rev-vdW-DF2 predicts that the band of the umbrella of CH3 bonded to Si (3 modes per cell) at the reacting site after the step SiMe3Cl → SiMe3* + Cl* on pristine α-Al2O3(0001) (supercell cross-section 1.4 nm²) (remark: not checked against measurements; other bonds also changed, which the equation doesn't show; the product may have lower forms) has an out-of-plane IR intensity per cell of 18 km/mol.